Computed values

* initially clean Cu(110) with 8.4 N atoms added per nm², recoil ejection of N from the surface, 0.72 nm² slab at 0 K, outermost N with 4 bonds to substrate Cu, launched at 6.308 eV along the outward normal, single run: r2SCAN molecular dynamics peak retarding force on the recoiling nitrogen atom 4.34 eV/Å, nitrogen height increase Δh at peak force 0.80 angstrom, polar emission angle as the N comes clear of the surface 1 degrees, in-plane kinetic energy of N on leaving the surface 0.00 eV, E$_{kin}$ of the slab at the instant the ejected N clears the surface 0.32 eV, max atomic displacement (slab atoms, at the time of N escape) 0.33 angstrom
* isolated h-BN monolayer, recoil ejection of N from the surface, one run with a 21.58 eV kick on the outermost N, 3-fold N-B bonded to the surface, 50° from the outward normal at a random open azimuth, 4.06 nm² surface cell at 0 K: r2SCAN molecular dynamics peak retarding force on the recoiling nitrogen atom 3.81 eV/Å, nitrogen height increase Δh at peak force 2.14 angstrom, polar emission angle as the N comes clear of the surface 20 degrees, in-plane kinetic energy of N on leaving the surface 0.14 eV, E$_{kin}$ of the slab at the instant the ejected N clears the surface 4.58 eV, max atomic displacement (slab atoms, at the time of N escape) 0.71 angstrom